Calculated properties

formula & symmetry & system & theory & remark & result \\
\hline
Al2NP & P3m1 & neutral P vacancy, under -2% of biaxial strain in the (0001) plane (on the ordered crystal's own axes), 36-atom cell & PBE+D3 & doubtful & net spin magnetisation per cell 0.000 μ_B; maximum local spin moment 0.000 μ_B \\
alpha-quartz SiO$_2$ & - & N atom occupying an O lattice site (N$_{O}$), substitution level 1/18 & GGA-PBE & - & net spin magnetisation per cell 1 μ_B \\
ordered Hf$_{0.5}$Zr$_{0.5}$S$_{1.5}$Se$_{0.5}$ & No. 156 & neutral vacant S site (Va$_{S}$) (site 1 of 3), 24-atom supercell & PBE+D3(BJ) & doubtful: the moment doesn't fit the electron count, so bands are partly filled on this k-mesh & net spin magnetisation per cell 1.125 μ_B; maximum local spin moment 0.155 μ_B \\
NaSr$_2$LaTi$_4$O$_{12}$ & No. 111 & neutral Ti-on-Sr antisite defect (Ti$_{Sr}$) (20-fold site), 40-atom supercell & GGA-PBE & doubtful: the moment doesn't fit the electron count, so bands are partly filled on this k-mesh & net spin magnetisation per cell 1.554 μ_B; maximum local spin moment 0.367 μ_B \\
ordered Mg$_{0.25}$Zn$_{0.75}$S & No. 156 & As atom occupying a S lattice site (As$_{S}$) (site 2 of 4), doped with 6.25% arsenic & revPBE+D3(BJ) & doubtful: the moment doesn't fit the electron count, so bands are partly filled on this k-mesh & net spin magnetisation per cell 0.567 μ_B; maximum local spin moment 0.131 μ_B \\
NaAgCl$_2$ & No. 156 & Cd atom occupying a Na lattice site (Cd$_{Na}$) (site 2 of 3), doped with 16.7% cadmium & GGA-PBEsol & doubtful & net spin magnetisation per cell 0.190 μ_B; maximum local spin moment 0.062 μ_B \\
Ga$_2$NP & No. 156 & neutral vacant Ga site (Va$_{Ga}$) (next to 4 N), 32-atom supercell & r²SCAN & doubtful: the moment doesn't fit the electron count, so bands are partly filled on this k-mesh & net spin magnetisation per cell 1.75 μ_B; maximum local spin moment 0.487 μ_B \\
YSi2TaO8 & I-4m2 & neutral Ta-on-Si antisite (site 2 of 2), 36-atom cell & r²SCAN & - & net spin magnetisation per cell 1 μ_B; maximum local spin moment 0.140 μ_B \\